Calculated properties

GGA-PBEsol gives Si substituting for C in Hf4GeC2P (space group P-6m2) (1 in 8) a DOS near E_F (about ±0.4 eV) of 0.320 states/eV per atom.
PET-OMat-S (machine-learned potential) predicts that Mo3V8Hf (space group P3m1, No. 156) has a compression modulus of 184 GPa.
DFT-LDA gives the (110) surface of MgSc2Fe (space group P4/mmm) (8.8 Å film) (remark: doubtful: it includes the strain energy of another functional's geometry) a γ_surf of 1.54 J/m2.
GGA-PBEsol gives the (11-20) BaSbAsO6 surface (space group P312, No. 149) (10.3 Å thin film) an electron affinity (EA) of 4.47 eV.
PET-OMAD-S (machine-learned potential) gives IrTaSi (space group Pnma, No. 62) a formation energy of -0.84 eV atom⁻¹.
r²SCAN predicts that the (100) surface of Ru3Ga2Al (space group Cmmm) (6.3 Å film) has an average distance from each atom to its closest neighbor of 2.563 angstrom, a slab thickness d between the centres of the outermost atoms of 4.314 angstrom and a minimum distance between any two atoms of 2.543 angstrom.
vdW-DF-cx predicts that a two-dimensional structure of Bi2InTe4 (space group R-3m, No. 166) (N = 2 layers) has a DOS near E_F (about ±0.2 eV) of 0.465 states/eV per atom.
GGA-PBEsol predicts that a (110) slab of MoNb4 (approximately 10 Å thick, {310} in cubic notation, with tantalum replacing the outermost niobium) has a DOS near E_F (about ±0.2 eV) of 1.041 states/eV per atom.